At the PET-OMAD-S+D3(BJ) (machine-learned potential) level, monoclinic Ag2HgGeSSe3 (space group Cm, No. 8) shows a volume of 23.8 Å³/atom.
At the DFT-PBEsol level, Zn2SnGeW2O12 (space group P-3) shows a volume of 10.7 Å³/atom.
At the DFT-PBEsol level, trigonal Nb2Co4Si3 (space group P-3m1, No. 164) (remark: without LO-TO splitting) shows a top zone-centre optical mode of 374 cm^-1.
At the PET-OMat-S (machine-learned potential) level, tetragonal Cs2InCl5 (space group P4/mmm, No. 123) (under uniaxial strain of -1% in the [100] direction) shows a strain energy of 0.194 meV per atom and a uniaxial stress (tension positive) of -0.163 GPa.
According to DFT (LDA), monoclinic FeIr2 (space group C2/m, No. 12) (++− spin pattern) has a highest spin magnetic moment among all atomic sites of 1.419 μ_B.
At the PET-OMat-S (machine-learned potential) level, tetragonal Au2GaAsSe4 (space group I-4, No. 82) shows a heat of formation of -0.11 eV atom⁻¹.
At the LC-ωPBE level, orthorhombic phosphorus(III) fluoride (PF3) (space group Ama2, No. 40) shows a calculated lowest direct bandgap of 13.41 eV.
According to DFT-r2SCAN, monoclinic Fe2Pd2Ni3 (space group C2/m, No. 12) ((001)-plane biaxial strain: -0.8%) has a net magnetization of 1.25 μ_B/atom.